First-principles data

rhombohedral Al4BAs3Sb2 (No. 160) (P = 1 GPa) was studied in DFT-r2SCAN, where its cell parameter a equals 4.030 Å, its c lattice constant equals 49.85 Å, its calculated density equals 4.172 g/cm³, its average distance from each atom to its closest neighbor equals 2.403 Å, its minimum first-shell distance around As equals 2.071 Å and its maximum first-shell As–neighbour separation r_max equals 2.460 Å.
hexagonal Hf6NiGe2 (No. 189) was studied in DFT-HSE06, where its ΔHf equals -0.6 eV atom⁻¹.
rhombohedral BeHgZn2S4 (No. 160) (+0.75% [1-100] uniaxial strain) was studied in DFT-PBEsol (remark: doubtful), where its static k value equals 11.
hexagonal YMoB4 (No. 191) was studied in PET-OMat-S (machine-learned potential), where its incompressibility equals 228 GPa.
rock salt cesium fluoride (No. 225) was studied in vdW-DF2, where its electron band mass equals 0.41 m_0.
rhombohedral CsRb2Au3P2 (No. 166) was studied in DFT-PBEsol, where its Debye temperature from elastic wave velocities equals 128.0 K.
triclinic Cu2ZnSnS3Se (No. 1) was studied in AM05, where its average volume per atom equals 20 Å³ per atom.
Within DFT-PBEsol, tetragonal La3Ni2Au (No. 123) is found to have a computed energy band gap of 0.0 eV.
Within DFT-HSE06, rhombohedral SrInB2O6 (No. 148) is found to have a frequency of the lowest Γ-point optical mode (negative values denote imaginary frequencies) of 115.3 cm^-1.
Within DFT-PBEsol, PtAl3 (R-3m) is found to have a frequency of the lowest Γ-point optical mode (negative values denote imaginary frequencies) of 109.1 cm^-1.
Within optB86b-vdW, orthorhombic ordered Ga0.5Al0.5P0.25Sb0.75 (No. 38) (remark: doubtful: it includes the strain energy of another functional's geometry) is found to have a ΔHf of -0.2 eV atom⁻¹.
Within PET-OMat-S (machine-learned potential), Pb7S2Se2Te3 (R-3m) is found to have an average volume per atom of 31 Å³ per atom.
tetragonal Ga2S2Te (No. 109) was studied in DFT-PBEsol (remark: without LO-TO splitting), where its ω_max(Γ) equals 377 cm^-1.
Within DFT-PBEsol, orthorhombic ordered AlP0.75Sb0.25 (No. 38) (+1% [100] uniaxial strain) is found to have an average volume per atom of 22 Å³ per atom.
tetragonal Zr2TiNi (No. 99) was studied in mBEEF, where its average volume per atom equals 18 Å³ per atom.
Within PBEsol+SOC, L21 YAu2In is found to have a mean density of states in a window of roughly ±0.2 eV centred on EF of 0.416 states/eV per atom.
Within HISS+SOC, tetragonal K2NaNbO4 (No. 82) is found to have a computed direct band gap of 6.286 eV.
tetragonal SrCuSbF (No. 129) was studied in PET-MAD-S 1.6 (machine-learned potential), where its frequency of the lowest Γ-point optical mode (negative values denote imaginary frequencies) equals 65.35 cm^-1.
Mg3TiAg4 (P4/mmm) was studied in SOGGA, where its frequency of the lowest Γ-point optical mode (negative values denote imaginary frequencies) equals 51.95 cm^-1.
monoclinic ordered Zr0.5Ti0.5Te2 (No. 10) (-1% [001] uniaxial strain) was studied in rVV10, where its frequency of the lowest Γ-point optical mode (negative values denote imaginary frequencies) equals 68.94 cm^-1.
cubic BeCd3Se4 (No. 215) was studied in r2SCAN+D4, where its ΔHf equals -0.8 eV atom⁻¹.
tetragonal TiSiC2 (No. 115) (P = 5 GPa) was studied in DFT-r2SCAN, where its average volume per atom equals 11 Å³ per atom.
Zr3Se4Te2 (P3m1) was studied in HSE06+D3(BJ), where its computed energy band gap equals 0.0 eV.
SrRhGa (P4/nmm) (-0.75% biaxial strain in the (001) plane) was studied in DFT-r2SCAN, where its ε⊥ (normal to the (001) plane) equals 0.946 %.